DFT results

[r²SCAN+rVV10] monoclinic Sc3AsTe2 (space group C2/m, monoclinic), (10-1)-oriented surface: E_vac − EF = 3.46 eV
[r²SCAN+rVV10] orthorhombic Ca5Ga2As6 (space group Pbam, orthorhombic): total magnetic moment per atom = 0.00 μB/atom
[r2SCAN meta-GGA] orthorhombic V4SiC2 (space group Cmcm, orthorhombic), (001)-oriented surface: surface energy γ = 2.61 J m⁻²
[r²SCAN+rVV10, from the optical spectrum] Ho10In3Bi3 (space group P-62m): ħω_p (Drude) = 1.58 eV
[r²SCAN+rVV10] TlAgCdTe3 (space group Cm): total magnetic moment per atom = 0.00 μB/atom
[r2SCAN meta-GGA] cubic MoZn7 (space group Fm-3m, cubic), (111)-oriented surface: surface energy γ = 1.21 J m⁻²
[HSE06 hybrid DFT] orthorhombic Ca(N3)2 (calcium diazide) (space group Fddd, orthorhombic): total magnetic moment per atom = 0.00 μB/atom
[r²SCAN+rVV10] gamma-lithium tetrathiophosphate, (110)-oriented surface: surface energy γ = 0.34 J m⁻²